First-principles data

Within ωB97M-V//ωB97X-D3(BJ), gaseous IrF2 (name: iridium difluoride) is found to have a contribution of iridium 6s atomic orbitals to the molecular orbital holding the excess electron in the relaxed anion of 57 %, a contribution of iridium 5d atomic orbitals to the molecular orbital holding the excess electron in the relaxed anion of 40 % and a root-mean-square orbital radius r_rms of the excess electron (relaxed anion) of 1.6 Å.
gaseous Ir(SiH3) (name: (silyl)iridium) was studied in ωB97M-V//ωB97X-D3(BJ), where its contribution of iridium 6s atomic orbitals to the molecular orbital holding the excess electron in the relaxed anion equals 50 %, its contribution of iridium 5d atomic orbitals to the molecular orbital holding the excess electron in the relaxed anion equals 43 % and its root-mean-square orbital radius r_rms of the excess electron (relaxed anion) equals 1.7 Å.
Within ωB97M-V//ωB97X-D3(BJ), gaseous IrO (name: iridium monoxide) is found to have a contribution of iridium 6s atomic orbitals to the molecular orbital holding the excess electron in the relaxed anion of 74 %, a contribution of iridium 5d atomic orbitals to the molecular orbital holding the excess electron in the relaxed anion of 20 % and a root-mean-square orbital radius r_rms of the excess electron (relaxed anion) of 1.8 Å.
Within ωB97M-V//ωB97X-D3(BJ), gaseous IrH(CO) (name: carbonylhydridoiridium) is found to have a contribution of iridium 6s atomic orbitals to the molecular orbital holding the excess electron in the relaxed anion of 50 %, a contribution of iridium 5d atomic orbitals to the molecular orbital holding the excess electron in the relaxed anion of 46 % and a root-mean-square orbital radius r_rms of the excess electron (relaxed anion) of 1.6 Å.